Simulation summary

r²SCANh gives orthorhombic AcO(NO$_3$) (Pmmn, #59) a mean atomic volume of 13.9 Å^3/atom. DFT (PBE) gives Y2Hf4O11 (P-1) a ρ of 8.21 g/cm^3 and an E$_{coh}$ per atom of 7.50 eV per atom. DFT (r2SCAN) predicts that KFe2F7 (I4/mmm) has a ρ of 3.90 g/cm^3, a signed distance to the hull of all other phases (positive above) of 82 meV per atom and an E$_{coh}$ per atom of 4.30 eV per atom. DFT (PBE) gives trigonal MnCrTe$_2$ (P-3m1, #164) a ρ of 6.63 g/cm^3, a signed distance to the hull of all other phases (positive above) of 116 meV per atom, an E$_{coh}$ per atom of 3.26 eV per atom and a DOS at E$_F$ of 0.79 per eV per atom. PBEsol+DMFT at 600 K with a fixed double counting, paramagnetic predicts that hexagonal Mn$_2$Cu$_3$Al (P6$_3$/mmc, #194) (double counting: fixed, kelvin: 600) has a band gap of the paramagnetic state from DMFT of 0.0 eV, a largest persistent on-site moment along one axis in the paramagnetic DMFT solution of 3.6 Bohr magnetons and a largest single-axis instantaneous local moment from dynamical mean-field theory of 3.75 Bohr magnetons. HSE06+D3 gives Ni(NH3)2Cl2 (Cm) a highest magnetic moment on any atom of 1.62 Bohr magnetons, a volume magnetization μ$_{0M}$ of 0.00 T and an energy gain of the FM state over the most stable alternative spin configuration of -41 meV per magnetic atom. DFT (r2SCAN) gives hexagonal BiTiS$_2$ (P6$_3$/mmc, #194) a net spin moment of 0.00 μB per atom. DD-r²SCANH with spin-orbit coupling predicts that tetragonal NaBeAsO$_4$ (I-4, #82) has a calculated band gap E$_g$ of 8.90 eV. rev-vdW-DF2 predicts that trigonal TlBeCl$_4$ (P-3, #147) has a ρ of 4.14 g/cm^3 and a signed distance to the hull of all other phases (positive above) of 27 meV per atom. r²SCAN+rVV10 gives rhombohedral CeI6Na2 (R-3, No. 148) an E$_{form}$ of -1.37 eV per atom. hybrid DFT (HSE06) predicts that rhombohedral LuInO$_3$ (R3c, #161) has a calculated minimum direct band gap of 4.07 eV. DFT (r2SCAN) gives Mn3O5 (P-1) a ρ of 4.88 g/cm^3, a signed distance to the hull of all other phases (positive above) of 11 meV per atom and an E$_{coh}$ per atom of 5.03 eV per atom.